## AuTe2F in Cm, (20-1) surface, ending in F over Te
r2SCAN+rVV10 results
work function: 6.72 eV

## Re3As7 in Im-3m, dilute Mn solute
r2SCAN meta-GGA results
remark: it replaces As
solution enthalpy at the solid solubility limit: -0.67 eV
volume change: -3.9 Å³ per solute atom
magnetic moment of the solute atom: 3.9 Bohr magnetons

## θ-Al2Cu in I4/mcm, dilute Bi impurity
r2SCAN meta-GGA results
remark: it replaces Al
solution enthalpy at the solid solubility limit: 1.63 eV
volume change: 15.3 Å³ per solute atom

## rhombohedral Al4C3(10-11) in R-3m, Al termination above C, Al and C
r2SCAN meta-GGA results
outward displacement of the outermost Al atoms relative to the slab centre: -0.27 Å

## cesium copper uranium selenide (CsCuUSe3) in Cmcm, (001) surface plane, half a layer of CsCuSe termination above Se
r2SCAN+rVV10 results
azimuthally averaged tensile surface stress: 0.0 N/m

## titanite-type AlCaO5Ta, Li-on-Ca substitution, in the growth that favours it most
r2SCAN with HSE06 band edges results
E_f(q = +2, E_F = E_VBM): 1.37 eV
E_f(q = 0, E_F = E_VBM): 2.46 eV
E_f(q = -1, E_F = E_VBM): 3.73 eV

## As3Be2PSn2(11-1) in C2, As termination above BeSn, from the bulk band edges
r2SCAN meta-GGA results
valence band maximum below the vacuum level: 5.06 eV

## anatase (O2Ti), oxygen–titanium divacancy
HSE06 hybrid DFT results
remark: the host may rearrange around v_Ti(0)
binding energy of the complex (energy released on pairing) for E_F = E_v + E_g/2: 1.37 eV

## cesium magnesium hydride (Cs4Mg3H10) in Cmce, H monovacancy, site 8f at 0 0.26 0.35
HSE06 hybrid DFT results
donor level (0/+1) above E_v: 2.75 eV
donor level (0/+1) below E_c: 1.52 eV
acceptor level (−1/0) above E_v: 3.81 eV
acceptor level (−1/0) below E_c: 0.46 eV

## Dy2O3 in P-3m1, (01-11) surface, ending in O over Dy, from the bulk band edges
HSE06 hybrid DFT results
remark: 4f levels left out
valence band maximum below the vacuum level: 6.39 eV

## intermetallic NbAu2(10-11) in P6/mmm, Au termination above Nb
r2SCAN meta-GGA results
surface energy γ: 1.67 J/m2

## Ag2CdGa2S8Zn3(001) in P1, AgGaS2 termination above S, from the bulk band edges
HSE06 hybrid DFT results
CBM depth below vacuum: 3.90 eV